Formula, Space group, System, Theory, Remark, Result
4H-SiC, "P63mc, #186", "Ru dopant on a Si site (RuSi), 4H polytype, charge +1, spin 1/2, on the hexagonal site of Si, about C1 symmetry, nucleus: Si with 4 C at 1.88 to 1.91 Å, 3.11 Å from the atom with the most spin", PBEsol on HSE06 geometries, sensitive to the k-mesh, net spin on the atom (in its Voronoi cell) 0.018 electrons
SiH3Cl* → SiH3* + Cl* on the Si-terminated tetragonal MoSi2(112) surface with 1.8 C6H6/nm² preadsorbed, -, surface cell area 1.65 nm², harmonic transition-state theory on r2SCAN+rVV10//rev-vdW-DF2, the same calculation in rev-vdW-DF2 missed its lab check on clean surfaces' barriers; an adsorbed state may be short-lived, "log10 of the backward rate constant in s⁻¹ (300 °C, per site at unit coverages) -1.7"
amorphous InGaZnO_x (In/Ga/Zn molar ratio 2/1/3), -, "O atom (bonded to 4 Zn; to 1 In and 4 Zn without the defect; 2.83 Å from the defect) at interstitial H (charge -1; as a hydroxyl; nearest metals Ga at 2.3 Å, In at 2.7 Å, Zn at 2.7 Å, In at 2.9 Å and In at 3.0 Å)", r2SCAN meta-GGA, "such values missed their lab check; a learned potential made the glass; the structure isn't a minimum in HSE06; it may ionize in a larger cell; metals trap two of the electrons, and in HSE06 such forms are almost never as stable as charge +1; the sign means little, as η is near 1", quadrupole coupling C_Q of ¹⁷O -1.79 MHz; field-gradient asymmetry η 0.93
an O vacancy with 2 N in place of 2 O beside it near the interface of Al2O3 on Al0.25Ga0.75N(0001), -, "0.8 Å into the amorphous Al2O3 from interface 1, the Ga face, (0001), of Al0.25Ga0.75N against Al2O3", HSE06 hybrid DFT, one site in one model, "net spin moment (charge state +1) 1 μB; largest Hirshfeld spin of one atom, on N (charge state +1) 0.78 μB"
"a-InGaZnO4 (low density, 5.53 g/cc)", -, "O atom (of a hydroxyl; neighbours Ga at 1.91 Å (which has 4 O), In at 2.08 Å (5 O); H at 0.989 Å; 0.99 Å from the defect) at interstitial H (charge +1; as a hydroxyl; nearest metals Ga at 2.4 Å, Ga at 2.5 Å, In at 2.7 Å, Ga at 2.8 Å and In at 3.5 Å), 1 eV broadening, energies calibrated against the measured ZnO peak", r2SCAN with a full core hole, not checked against measurements; a learned potential made the glass, peak cross-section of the O K-edge absorption (1st of 2 peaks) 0.97 Mb; peak cross-section of the O K-edge absorption (2nd of 2 peaks) 1.44 Mb
gaseous FeH(CO)2, -, name: dicarbonylhydridoiron, binary-encounter-Bethe (BEB) theory on G0W0 levels//ωB97X-D3(BJ), not checked against measurements; a ground state's spin is unsure, total electron-impact ionization cross section at 50 eV 9.17 Å²; total electron-impact ionization cross section at 70 eV 10.2 Å²; total electron-impact ionization cross section at 100 eV 10.5 Å²; total electron-impact ionization cross section at 200 eV 9.18 Å²; total electron-impact ionization cross section at 500 eV 5.94 Å²; total electron-impact ionization cross section at 1000 eV 3.76 Å²
2×1-reconstructed Ge(100) with OH and H sharing each dimer and no alternation of the OH side along the row, -, "reaction O-H* + SiH2Cl2 → O-SiH2Cl* + HCl (first ligand exchange), 1.28 nm² surface cell", transition-state theory on r2SCAN+rVV10, this method missed its lab check on barriers, "log10 of the rate constant of crossing the barrier in s⁻¹ (from the adsorbed state, 300 °C) 10.7; log10 of the rate constant of crossing the barrier in s⁻¹ (from the adsorbed state, 400 °C) 11.0"
diamond (C), -, "substitutional N atom (NC), charge -1, C3v symmetry, atom: the defect's N, with 3 C as neighbours", r2SCAN meta-GGA, -, "single-atom (Einstein) wavenumber (stiffest axis, with all other atoms held) 1020 cm-1; single-atom (Einstein) wavenumber (middle axis, with all other atoms held) 1003 cm-1; single-atom (Einstein) wavenumber (softest axis, with all other atoms held) 690 cm-1"
HfO2, "Pca21, #29", "Mg dopant on a Hf site (MgHf), M_tot = 0 μ_B at q = 0, M_tot = 1 μ_B at q = -1", HSE06 hybrid DFT, one charge is never the lowest (negative U); such values missed their lab check, "relaxation energy (charge -1, from the geometry of charge 0) 4.25 eV"
reaction Ir(cyclo[CCHCHCHCH])* → Ir* + cyclo[CCHCHCHCH]* on Si-terminated IrSi(011) (axes b < a < c) precovered with 15.3 Si per nm², -, surface cell area 1.57 nm², optB88-vdW//rev-vdW-DF2, the same calculation in rev-vdW-DF2 missed its lab check on clean surfaces' barriers; the surface itself rearranges; an adsorbed state may be short-lived; the saddle has no imaginary mode on a rigid slab; the layer is metastable, reverse activation barrier from the separately adsorbed products 1.60 eV
Co on Si's site near the interface of pseudomorphic Si0.75Ge0.25 on Si(001), -, "interface 1, 2.1 Å into Si0.75Ge0.25, 4×Si coordination", HSE06 hybrid DFT, one site in one model, "net spin moment (charge state -1) 2 μB; length of the Co atom's shortest bond, to Si (charge state -1) 2.307 Å; intrinsic atomic orbital (IAO) charge of the Co atom (charge state -1) 0.68 e; largest Hirshfeld spin of one atom, on Co (charge state -1) 1.96 μB"
tetragonal rutile SnO2, -, "Os dopant on a Sn site (OsSn), charge +3, spin 1/2, about D2h symmetry, nucleus: Sn with 6 O at 2.03 to 2.18 Å, 3.24 Å from the atom with the most spin, mean of 2 alike", HSE06 hybrid DFT, the isotropic part lacks core polarization, isotropic ¹¹⁹Sn hyperfine coupling a -479 MHz; axial ¹¹⁹Sn hyperfine coupling b (A∥ = a + 2b) -26.0 MHz
CoSi, "P213, #198", "isolated 1.86 nm thick (110) slab, 36 atomic planes, top and bottom surfaces Si-terminated, each truncated 0.58 Å outside the adjacent Co/Si plane, at 300 K with current in the [1-10] direction", PBEsol on rescaled r2SCAN geometries, not checked against measurements; functionals differ widely on its moments, ballistic conductance per width 5.41 G₀/nm; ballistic conductance per cross-sectional area 0.225 ×10¹⁵ S/m²; ratio to the bulk's ballistic conductance per area 2.96; ratio to the bulk's conductivity (at the same constant relaxation time) 2.38; share of the ballistic conductance in the majority spin channel 60 %
bare (100) facet of TiN, -, "band of the antisymmetric Ti-N stretch of N bonded to Mo and five Ti (mixed with the N-Mo stretch of Mo bonded to Cl, N and two O; the higher in wavenumber of 2 such; one mode per cell) at the reacting site after the step MoO2Cl2 → MoO2Cl* + Cl*, cell area 1.2 nm²", rev-vdW-DF2, such values missed their lab check in r2SCAN+rVV10; the product may have lower forms, harmonic wavenumber 612 cm-1
acid hydrolysis of the Hf–O bond in the HfO2 cluster model HfF3-OHf(OH)3 by aqueous H3O⁺, -, "1 M etchant, +3 explicit H2O, hydrolytic cleavage", LC-ωPBE-D3(BJ)/SMD//B3LYP-D4, "this method missed its lab check; the metal has fewer neighbors than in many solids, so may react far more easily than its film; the metal may hold too few waters; ωB97M-V's barriers on metals are below measured ones; forms with a further bridge, which can be much lower, were left out", "Gibbs energy barrier at 25 °C (largest rise from the reactants or any minimum reached first) 71.2 kJ/mol; log10 of the Eyring rate per bond in s⁻¹ (25 °C, 1 mol/L of etchant) 0.3"
splitting of the Si–Br bond in Si(SiH3)3–Br (a cluster mimicking Si after halogen-based etching) by molecular water under aqueous conditions, -, "extra explicit H2O: 6, medium: pure water, mechanism: associative", ωB97M-V/SMD//B3LYP-D4, "this method missed its lab check; the change with temperature is unreliable; rough, as its top isn't a saddle", "Gibbs energy barrier at 80 °C (largest rise from the reactants or any minimum reached first) 34.5 kJ/mol; log10 of the Eyring rate per bond in s⁻¹ (80 °C, in pure water) 7.8; Gibbs energy barrier at 160 °C (largest rise from the reactants or any minimum reached first) 47.5 kJ/mol; log10 of the Eyring rate per bond in s⁻¹ (160 °C, in pure water) 7.2"